First-principles data

hybrid DFT (HSE06) predicts that a (11-20)-oriented ordered GaP0.5Sb0.5 surface (P3m1) (t_film = 10.2 Å) has a calculated E_g (direct) of 1.480 eV. HSEsol predicts that a (10-10)-oriented Al3PAs2 surface (P6_3mc) (t_film = 10.3 Å) has a calculated E_g (direct) of 2.322 eV. HISS predicts that a (100)-oriented Zn6S5Te surface (C2) (t_film = 11.6 Å) has a calculated E_g (direct) of 3.371 eV. hybrid DFT (HSE06) predicts that a (11-20)-oriented MgAuP surface (P3m1) (t_film = 10.3 Å) has a calculated E_g (direct) of 0.543 eV. DFT-PBEsol gives a (001)-oriented ullmannite-type IrSbS surface (t_film = 6.0 Å) a calculated E_g (direct) of 0.365 eV. HISS predicts that a (100)-oriented KAg2VO4 surface (I-42m) (t_film = 11.6 Å) has a calculated E_g (direct) of 3.357 eV. HSE12s predicts that a (101)-oriented film of Ra2TeH2 (ca. 8 Å thick, in the ordered crystal's own setting, outermost H sites occupied by I) has a calculated E_g (direct) of 2.830 eV. HISS+SOC predicts that CsHS2O7 (P-1) has a calculated E_g (direct) of 8.473 eV.